In-Zn-O in the amorphous phase (In:Zn at. ratio 5:1), In atom (bonded to 6 O; 2.51 Å from the defect) at interstitial H (charge -1; as H on metal; nearest metals In at 1.8 Å, In at 2.3 Å, In at 2.5 Å, In at 3.1 Å and In at 3.1 Å) by LAK on r²SCAN geometries (remark: such values missed their lab check, which had only other elements; a learned potential made the glass; usually not the lowest form at this charge; includes a lasting rearrangement of the glass) => C_Q (e²qQ/h) of ¹¹⁵In 264 MHz
amorphous oxide with a metal composition of In:Ga:Zn = 5:1:3, O atom (bonded to 1 In, 1 Ga and 1 Zn at 1.88 to 2.14 Å), pristine structure from quench run 5 by LAK on r²SCAN geometries (remark: such values missed their lab check; a learned potential made the glass) => ¹⁷O NMR quadrupolar coupling parameter C_Q 3.22 MHz
protonolysis reaction Sn(CH3)4(g) + PH3(g) → Sn(CH3)3(PH2)(g) + CH4(g) by CCSD(T)//ωB97X-D3(BJ) => heat of reaction ΔH at 298 K -54.9 kJ mol⁻¹
hydrolysis of SiH3–GeH3 (a cluster mimicking SiGe) at the Si–Ge bond promoted by NH3(aq), explicit solvation by 3 further H2O, 1 mol dm⁻³ etchant, associative mechanism as an alternative to the lowest route found by PBE0-D3(BJ)/SMD//B3LYP-D4 (remark: this method missed its lab check; ωB97M-V's barriers for Ge and SiGe are far above those from measured etch rates) => Gibbs free energy of activation ΔG‡ at 25 °C for the greatest climb from the reactants or any previously reached minimum 73.6 kJ mol⁻¹
monoclinic zirconium oxide (P2_1/c, monoclinic), H_i-Cl_O, charge +1, spin 1/2, on the O site with 3 Zr at a mean 2.09 Å, about C1 symmetry, nucleus: Zr with 7 O at 2.05 to 2.29 Å, 3.17 Å from the atom with the most spin by DD-PBE0 on HSE06 geometries (remark: not checked against measurements; this charge is never the stable one) => CQ(⁹¹Zr) -9.72 MHz
amorphous oxide with a metal composition of In:Ga:Zn = 1:2:1, metal with a share of the trapped electrons at an O vacancy (charge 0) by LAK on r²SCAN geometries (remark: such values missed their lab check; a learned potential made the glass; some sites include a lasting rearrangement of the glass) => largest absolute ⁷¹Ga NQCC (C_Q) across 38 sites where that atom is Ga 34.8 MHz, 1σ width of the distribution of ⁷¹Ga quadrupolar coupling magnitudes C_Q over 38 sites where that atom is gallium 6.5 MHz, ⁷¹Ga mean absolute C_Q over 35 sites bonded to 3 O 19.8 MHz, ⁷¹Ga mean absolute C_Q over 3 sites bonded to 4 O 22.9 MHz
O vacancy near the interface of SiO2 deposited on the polar faces of Al0.25Ga0.75N, 2.7 Å deep in a-SiO2 on N-face Al0.25Ga0.75N (000-1), interface 2, 2 Si neighbours by hybrid DFT (HSE06) (remark: one site in one model; shallow levels aren't counted; includes a wider rearrangement of the stack) => equilibrium charge state with EF = E_VBM of Al0.25Ga0.75N 2 e, equilibrium charge state with EF at the conduction band edge of Al0.25Ga0.75N 0.00 e
reaction AlH3(N(CH3)3)* → AlH3* + N(CH3)3* on Al/Ir-terminated IrAl(110) precovered with 15.6 Ir per nm², surface cell area 1.02 nm² by RPBE//rev-vdW-DF2 (remark: a bond is so stretched that an adsorbate may be little more than its pieces; an adsorbed state may be short-lived; it may split as it lands; no saddle, and the path may rise further) => peak energy of the proposed reaction pathway with respect to the adsorbed reactant 1.27 eV
Ir-site La in amorphous Ir45Ta55, site average by DFT (r2SCAN) (remark: a learned potential made the glass) => La Bader charge 0.87 e, QTAIM atomic volume of La 18.2 Å³, atomic magnetic moment of La 0 μB, distance between La and the closest atom 2.69 Å
YAG (yttrium aluminum garnet), Co_Al, site 16a, first coordination shell 6 × O, average site–O distance 1.92 Å by r²SCAN with HSE06 band edges (remark: less sure for a partly filled d or f shell; a charge may not be stable; the carriers may be the host's own; the host's gap may be too narrow; this method missed its lab check) => (-/2-) charge transition level above the VBM 6.14 eV, (-/2-) charge transition level below the CBM 0.11 eV
Co substituting for Ru at the coincidence interface of RuAl(110) with Ti-terminated TiN(111), solute at its lowest-energy site, one per 1.64 nm², with TiN strained 1.7% and -1.2% to fit a 13:21 surface-cell match at 11.3° rotation by DFT (r2SCAN) (remark: an idealized interface, with no sites tried inside the TiN) => nearest Al neighbor distance of the Co solute 2.40 Å, nearest Ru neighbor distance of the Co solute 2.85 Å, net atomic charge of the Co solute (Bader) -1.49 e, Hirshfeld-projected local moment on the Co impurity atom 0.21 μB, V_Vor(Co solute) 12.5 Å³
the reaction AlH3(N(CH3)3)* → AlH2(N(CH3)3)* + H* on Ir(111) precovered with 6.8 Cl per nm², 1.03 nm² cell by harmonic transition-state theory on r²SCAN+rVV10//rev-vdW-DF2 (remark: the same calculation in rev-vdW-DF2 missed its lab check on clean surfaces' barriers; an adsorbed state may be short-lived; it may split as it lands; the saddle has no imaginary mode on a rigid slab; may be too fast, as any rise to the separated fragments isn't counted) => lg(k_fwd/s⁻¹) at 200 °C 9.8, lg(k_fwd/s⁻¹) at 300 °C 10.3, lg(k_fwd/s⁻¹) at 400 °C 10.6
lone H adatom on an octahedrally coordinated (1T) SnS2 monolayer by transition-state theory on rev-vdW-DF2 with r²SCAN+rVV10's prefactor (remark: the same calculation in r2SCAN+rVV10 missed its lab check on barriers) => Γ_hop per path in the easiest direction at 25 °C 2.3e+07 s⁻¹, Γ_hop per path in the easiest direction at 100 °C 3e+08 s⁻¹, Γ_hop per path in the easiest direction at 250 °C 5.8e+09 s⁻¹, Γ_hop per path in the easiest direction at 400 °C 3.1e+10 s⁻¹
O2(ads) → 2 O(ads) on the Ru(10-15) surface with a preadsorbed dmpd coverage of 1.2 nm⁻², 1.69 nm² cell, dmpd: 2,4-dimethylpentadienyl by harmonic transition-state theory on r²SCAN+rVV10//rev-vdW-DF2 (remark: the same calculation in rev-vdW-DF2 missed its lab check on clean surfaces' barriers; an adsorbed state may be short-lived; it may split as it lands) => lg(k_fwd/s⁻¹) at 200 °C 12.7, lg(k_fwd/s⁻¹) at 300 °C 12.7, lg(k_fwd/s⁻¹) at 400 °C 12.8
tetragonal strontium titanium oxide (I4/mcm, tetragonal), Cd_Ti, M_tot = 1 μ_B at q = -1, M_tot = 0 μ_B at q = -2 by DD-r²SCAN (remark: one charge is never the lowest (negative U); depends on the cell's size; may include a distortion of the host itself; such values missed their lab check) => vertical emission energy for radiative electron capture at charge state -1 1.55 eV, vertical photoionization energy for hole emission from charge state -1 2.20 eV
zinc-blende GaP (F-43m), N on P's site next to Te on P's site, charge +1, atom: N with 4 Ga at 2.01 to 2.07 Å, part of the defect by PBEsol ΔSCF on r²SCAN geometries (remark: such values missed their lab check; one k-point can split like atoms by about 0.3 eV) => N 1s core-level binding energy shift relative to substitutional N on the P site in charge state 0 0.31 eV
wurtzite gallium(III) nitride, Co_Ga, defect charge +1, electron spin 5/2, point symmetry close to C_3v by DD-PBE0 on HSE06 geometries => total net spin on cobalt atoms 3.10 electrons, total net spin on gallium atoms 0.14 electrons, total net spin on nitrogen atoms 1.76 electrons
model of the nitrided Si(001)–SiO2 interface, added O atom (bonded to 2 Si at 1.62 to 1.64 Å with an angle of 155°; 0.9 Å into the Si from the interface) at a regular Si-Si bond with added O (charge 0; 1.1 Å into the Si from the interface) in a stack by HSE06 ΔSCF (remark: atoms' shifts narrowly missed their lab check; one small model of the interface; includes this model's interface dipole) => O 1s core-electron binding energy shift (ΔCEBE), zeroed at the interior average of the amorphous SiO2 film without the defect -1.41 eV
iron disilicide (FeSi2) (P4/mmm, tetragonal), randomly distributed substitutional Si on Fe sites, defects on 6.2 out of 100 sites in the crystal or 19% of iron positions, ferromagnetic start, no atomic motion, orientational average, majority and minority spins conducting in parallel by LDA + Kubo-Greenwood on PBEsol geometries (remark: spin mixing could raise it; the true value may be far higher, owing to localization; the host has few or slow carriers, so it may be off severalfold; a cell changed shape, which a film might not allow) => residual (zero-temperature) resistivity 270 micro-ohm cm, specific residual resistivity of the defects ρ0/c 43 μΩ cm per % of sites
gas-phase dissociative electron attachment e⁻ + Te(NH2)(OtBu) → Te(OtBu) + NH2⁻ by PBE0-D3(BJ)//ωB97X-D3(BJ) (remark: not checked against measurements) => reaction threshold energy from thermochemistry at 0 K 1.81 eV
Si (Fd-3m), interstitial Na at the perfect screw dislocation, Burgers vector 1/2⟨110⟩, line along ⟨110⟩, core structure: glide set, reconstructed with a double period, one defect per 15.4 Å of line by DFT (r2SCAN) (remark: this method missed its lab check; the clean core has a lower form, which was corrected for) => segregation energy to the dislocation with EF at VBM + 0.21 eV, sign chosen so that positive means attraction 1.37 eV, segregation energy to the dislocation with EF at VBM + 0.57 eV, sign chosen so that positive means attraction 1.37 eV
bare (10-10) surface of wurtzite ZnO, reaction WF5* → WF4* + F* (further dissociation; following WF6 → WF5* + F*; the grafted W is bonded to one O of the surface), 1.34 nm² surface cell by transition-state theory on rev-vdW-DF2//r²SCAN+rVV10 (remark: not checked against measurements) => log10 of the rate constant in s⁻¹ from an intermediate at 100 °C 6.4, log10 of the rate constant in s⁻¹ from an intermediate at 200 °C 7.9, log10 of the rate constant in s⁻¹ from an intermediate at 300 °C 8.9, log10 of the rate constant in s⁻¹ from an intermediate at 400 °C 9.6
Ga-Zn-O in the amorphous phase (Ga:Zn at. ratio 1:1), O atom (bonded to 2 Ga and 1 Zn; 3.77 Å from the defect) at an O vacancy holding two H (charge +2; as one H on metal and a hydroxyl; the missing O was bonded to 2 Ga and 1 Zn; nearest metals Ga at 1.5 Å, Zn at 2.4 Å, Ga at 2.5 Å, Zn at 3.1 Å and Zn at 3.3 Å) by DFT (r2SCAN) (remark: not checked against measurements; a learned potential made the glass; without the cell's charged background, about 0.2 eV higher per unit of positive charge; with the core hole its sign may differ) => O 1s binding energy shift in the initial-state approximation, relative to the O mean in the pristine film 0.21 eV, initial-state O 1s core-level binding energy shift relative to the same atom in the defect-free structure -0.07 eV
pseudomorphic Al0.25Ga0.75As on GaAs(001), As atom (bonded to 3 Ga at 2.43 to 2.44 Å and 1 Al at 2.44 Å; 2.8 Å from the defect's centre; 5.0 Å into the Al0.25Ga0.75As from the interface) at interstitial H (charge -1; 4.8 Å into the Al0.25Ga0.75As from the interface) in a stack by PBEsol ΔSCF on HSE06 geometries (remark: atoms' shifts narrowly missed their lab check; one small model of the interface; the alloy is an ordered stand-in) => As 3d core-level shift (CLS) referenced to the same atom in the defect-free cell -0.37 eV, As 3d core-level shift in the initial-state approximation, with respect to the same atom in the absence of the defect -0.37 eV, screening part of the defect-induced As 3d core-level shift (same atom, with vs. without the defect) 0.00 eV
reaction Ti(C6H6)2* → Ti(cyclo[CCHCHCHCHCH])(C6H6)* + H* on Si-terminated C54-TiSi2(111) precovered with 1.7 C6H6 per nm², surface cell area 1.82 nm² by RPBE//rev-vdW-DF2 (remark: the barrier may be too low, as DFT didn't follow the whole path; the reactant is unbound in this method, so this means little) => reaction barrier measured from the adsorbed reactant 0.97 eV
N vacancy near the interface of Al0.5Ga0.5N strained in-plane to the GaN(0001) lattice, d = 3.6 Å from interface 2 into GaN, (000-1) N-face of GaN abutting Al0.5Ga0.5N, NN: 4 Ga by hybrid DFT (HSE06) (remark: one site in one model; this method missed its lab check) => Fermi-contact term A_iso for Ga-69, atom of highest spin density, q = +2 83.3 MHz
4H-carborundum (P6_3mc, hexagonal), Sc_Si-O_C, 4H polytype, charge -1, on the C site with 4 Si at 1.88 to 1.90 Å and the Si site with 4 C at 1.88 to 1.89 Å, atom: Sc with 1 O at 2.11 Å and 3 C at 2.12 to 2.28 Å, part of the defect by HSE06 ΔSCF on r²SCAN geometries (remark: such values missed their lab check, which had only other elements) => Sc 2p core-level binding energy shift relative to substitutional Sc on the Si site in charge state -1 0.04 eV
a Ge dangling bond (backed by two Si and one Ge) near the interface of SiO2 on relaxed Si0.5Ge0.5(001), 1.4 Å into the Si0.5Ge0.5 from interface 1, total charge 0, reaction: Ge-F + H2O → Ge-OH + HF by hybrid DFT (HSE06) (remark: one path at one site in one model; not checked against measurements) => initial state (IS) energy with the noninteracting neutral passivated defect and H2O gas molecule as the reference 0.00 eV, transition-state energy ETS referenced to the isolated neutral passivated dangling bond and H2O(g) 1.03 eV, product-state energy referenced to the isolated neutral passivated defect and gaseous H2O 0.18 eV
reaction MoH2Cp2* → MoH2(Cp)* + (Cp)* on Mo(110) precovered with 10.3 CO per nm², surface cell area 1.75 nm² by r²SCAN+rVV10//rev-vdW-DF2 (remark: the same calculation in rev-vdW-DF2 missed its lab check on clean surfaces' barriers; an adsorbate's ring lies on the surface, and has nearly left its metal; an adsorbed state may be short-lived; the saddle has no imaginary mode on a rigid slab) => reaction barrier measured from the adsorbed reactant 0.56 eV
amorphous Si3N4 slab with 4.3 F/nm² and 4.3 NH/nm² on its surface, surface Si atom (bonded to 4 N, and to N of the adsorbate; 1.5 Å below the adsorbate-free surface's top heavy atom) beside intact adsorbed pyridine, 0.86 nm⁻² coverage by r²SCAN ΔSCF on r²SCAN+rVV10 geometries (remark: its lab check passed, but had no case like this; one small patch, and a learned potential made the glass; the surface is metastable, as it has a lower form) => Si 2p3/2 core-level binding energy (CLBE, from the surface's pre-adsorption vacuum level, aligned to one measured peak) 107.13 eV, Si 2p3/2 relative binding energy (substrate line set to zero) 0.11 eV, initial-state component of the Si 2p3/2 binding energy shift with respect to the substrate line 0.14 eV, Si 2p3/2 final-state shift vs. the substrate line -0.03 eV
In-Zn-O in the amorphous phase (In:Zn at. ratio 1:3), O atom (bonded to 2 In and 2 Zn; 4.00 Å from the defect) at interstitial H (charge -1; as H on metal; nearest metals Zn at 1.6 Å, In at 1.9 Å, Zn at 2.7 Å, Zn at 3.0 Å and Zn at 3.1 Å) by HSE06 on r²SCAN geometries (remark: such values missed their lab check; a learned potential made the glass; usually not the lowest form at this charge) => ¹⁷O NMR quadrupolar coupling parameter C_Q 3.78 MHz
amorphous oxide with a metal composition of In:Ga:Zn = 2:1:3, O atom (bonded to 2 In, 1 Ga and 1 Zn; to 1 In, 1 Ga and 1 Zn without the defect; 2.82 Å from the defect) at interstitial H (charge -1; as a hydroxyl; nearest metals Zn at 2.3 Å, Zn at 2.3 Å, Zn at 2.5 Å, Zn at 2.6 Å and Zn at 2.8 Å) by HSE06 on r²SCAN geometries (remark: such values missed their lab check; a learned potential made the glass; metals trap two of the electrons, and in HSE06 such forms are almost never as stable as charge +1; includes a lasting rearrangement of the glass) => ¹⁷O NMR quadrupolar coupling parameter C_Q -4.39 MHz